Computed values

Formula & Symmetry & System & Functional & Remark & Electron work function [eV] & experiment \\
\hline
CrTe & - & (10$\bar{1}$0) thin film, about 10 Å thick, with S for the outermost Te & HSE & doubtful: this k-mesh is coarse for a metal & 4.69 & - \\
delta-SnAu & P6$_3$/mmc & (10$\bar{1}$0) face, 15.0 Å film & GGA-PBEsol & - & 4.25 & - \\
ordered RhGe$_{0.5}$Si$_{0.5}$ & Pmn2$_1$ & (1 0 0) face, 8.0 Å film & GGA-PBE & - & 4.68 & - \\
TaZr$_2$C$_3$ & P$\bar{3}$m1 & (10$\bar{1}$0) face, 11.2 Å film & r²SCAN & - & 3.57 & - \\
CdH$_2$O$_2$ & - & O-site F in a sheet, 1 in 14 & r²SCAN & doubtful & 1.91 & - \\
PdTa$_2$S$_6$ & C2/m & 2D form, 1 layer & rev-vdW-DF2 & - & 5.68 & - \\
AgCoAs$_4$ & P2$_1$/c & (0 1 0) face, 12.0 Å film & GGA-PBEsol & - & 4.75 & - \\
MnP & - & (001) thin film, about 9 Å thick & GGA-PBE & - & 4.94 & - \\
Ni & - & (1 1 1) face, 10.0 Å film & GGA-PBEsol & - & 5.23 & work function = 5.22 eV (fcc, single crystal, (111) face, thermionic emission) \\
Ir & - & (0 0 1) face, 15.3 Å film & GGA-PBEsol & - & 5.67 & work function = 5.67 eV (fcc, single crystal, (001) face) \\
NiTiSi$_2$ & - & (001) thin film, about 10 Å thick (on the ordered crystal's own axes) & PW91 & - & 3.61 & - \\
CuZrSiAs & P4/nmm & (1 0 0) face, 3.6 Å film & optB88-vdW & - & 4.70 & - \\